Compound  Symmetry  Theory  Remark  Result
S6Sb2Si3  No. 217  r2SCAN+rVV10  the crystal is unstable  energy to give off solid S 0.94 eV per S atom
CsCuHfS3  No. 11  r2SCAN  the crystal is unstable  energy to give off solid S 1.54 eV per S atom
BaCuScS3  Cmcm  r2SCAN  -  energy to give off solid S 1.52 eV per S atom; mass that the first step gives off as S 4.7 %